Calculated properties

| compound | system | theory | remark | result |
|---|---|---|---|---|
| reaction Ir(cod)(Cp)* → Ir(cod)* + (Cp)* on Ir(211) precovered with 7.7 NH per nm² | 1.82 nm² cell, cod: 1,5-cyclooctadiene | RPBE//rev-vdW-DF2 | an adsorbate's ring lies on the surface, and has nearly left its metal; a lower path may have been missed; DFT didn't follow the whole path; the reactant is unbound in this method, so this means little | activation barrier from the adsorbed reactant 0.93 eV |
| CH2NH2* → CHNH2* + H* on the Al-terminated NiAl(100) surface | - | RPBE//rev-vdW-DF2 | - | activation barrier from the adsorbed reactant 1.49 eV |
| the reaction Al(N(CH3)2)3* → Al(N(CH3)2)2* + N(CH3)2* on Al-terminated D023-ZrAl3(110) | - | rev-vdW-DF2 | this method missed its lab check | activation barrier from the adsorbed reactant 0.57 eV; energy of the transition state relative to the gas-phase reactant -2.32 eV |
| the reaction SiH3Cl* → SiH3* + Cl* on Si-terminated tetragonal MoSi2(112) precovered with 1.8 C6H6 per nm² | 1.65 nm² cell | r2SCAN+rVV10//rev-vdW-DF2 | the same calculation in rev-vdW-DF2 missed its lab check on clean surfaces' barriers | activation barrier from the adsorbed reactant 0.76 eV; energy of the transition state relative to the gas-phase reactant 0.34 eV |
| the reaction Mo(CH2CHCH2)Cp(CO)2* → Mo(cyclo[CCHCHCHCH])(CH2CHCH2)(CO)2* + H* on Mo(321) precovered with 1.8 (Cp) per nm² | 1.67 nm² cell | optB88-vdW//rev-vdW-DF2 | the same calculation in rev-vdW-DF2 missed its lab check on clean surfaces' barriers; an adsorbate's ring lies on the surface, and has nearly left its metal; it may split as it lands | activation barrier from the adsorbed reactant 1.07 eV |
| the reaction Co(CO)4* → Co(CO)3* + CO* on Si-terminated CoSi2(111) precovered with 8.1 H per nm² | 1.12 nm² cell | RPBE//rev-vdW-DF2 | the layer has a lower arrangement that the search missed | activation barrier from the adsorbed reactant 0.51 eV; energy of the transition state relative to the gas-phase reactant 0.00 eV |
| reaction Cu(hfac)(vtms)* → Cu(hfac)* + vtms* on Al-terminated θ-CuAl2(001) precovered with 1.6 CH3CH(CH2)CH3 per nm² | 1.83 nm² cell, hfac: hexafluoroacetylacetonate, vtms: vinyltrimethylsilane, SiC5H12 | optB88-vdW//rev-vdW-DF2 | the same calculation in rev-vdW-DF2 missed its lab check on clean surfaces' barriers; the layer has a lower arrangement that the search missed; the barrier may be too high, as the path starts above the reactants' lowest state; the saddle has no imaginary mode on a rigid slab; the layer rearranges into a lower form than its reference | activation barrier from the adsorbed reactant 0.95 eV; energy of the transition state relative to the gas-phase reactant -3.14 eV |
| dissociation of adsorbed Rh(acac)(CO)2 into adsorbed Rh(acac)(CO) and CO on Rh(211) holding 5.6 Al adatoms per nm² | 1.78 nm² cell, acac: acetylacetonate | rev-vdW-DF2 | this method missed its lab check on clean surfaces' barriers; it may split as it lands | activation barrier from the adsorbed reactant 0.21 eV |
| reaction Ru(EtCp)2* → Ru(EtCp)* + (EtCp)* on Al-terminated RuAl(100) precovered with 4.3 C2H5 per nm² | A = 1.61 nm² | optB88-vdW//rev-vdW-DF2 | the same calculation in rev-vdW-DF2 missed its lab check on clean surfaces' barriers; the saddle has no imaginary mode on a rigid slab; DFT didn't follow the whole path | activation barrier from the adsorbed reactant 2.63 eV; energy of the transition state relative to the gas-phase reactant 1.74 eV |
| H abstraction from HCOOH* forming COOH* and H* on Ru(0001) functionalized with 2.5 acac per nm² | 1.59 nm² cell, acac: acetylacetonate | optB88-vdW//rev-vdW-DF2 | the same calculation in rev-vdW-DF2 missed its lab check on clean surfaces' barriers; the saddle is mainly another motion than the bond's breaking | activation barrier from the adsorbed reactant 0.26 eV; reverse activation barrier from the separately adsorbed products 1.16 eV |
| the reaction SiHI2* → SiI2* + H* on Si-terminated HfSi(210) (axes b < c < a) | - | RPBE//rev-vdW-DF2 | an adsorbate has partly split | activation barrier from the adsorbed reactant 0.50 eV |
| the reaction SiHF2* → SiHF* + F* on Si/Ti-terminated Ti5Si3(0001) | - | r2SCAN+rVV10//rev-vdW-DF2 | the same calculation in rev-vdW-DF2 missed its lab check; run without spin, with rev-vdW-DF2's change with spin added; the program warned about an electronic state; the barrier may be too low, as DFT didn't follow the whole path | activation barrier from the adsorbed reactant 0.51 eV |
| the reaction CH3CH(CH3)NH* → CH3CH(CH3)N* + H* on Al-terminated Ni2Al3(10-11) | - | optB88-vdW//rev-vdW-DF2 | the same calculation in rev-vdW-DF2 missed its lab check | activation barrier from the adsorbed reactant 1.51 eV |
| the reaction Hf(NH3)(Cp)* → Hf(NH3)* + (Cp)* on Hf/N-terminated HfN(100) | - | rev-vdW-DF2 | this method missed its lab check; only an estimate, as no saddle converged | activation barrier from the adsorbed reactant 1.87 eV |
| H loss from adsorbed SiH3Cl to give SiH2Cl* and H* on the Ni/Si termination of NiSi(111) after preadsorption of 8.6 CO/nm² | A = 1.16 nm² | r2SCAN+rVV10//rev-vdW-DF2 | the same calculation in rev-vdW-DF2 missed its lab check on clean surfaces' barriers; the surface itself rearranges | activation barrier from the adsorbed reactant 1.00 eV; energy of the transition state relative to the gas-phase reactant 0.57 eV |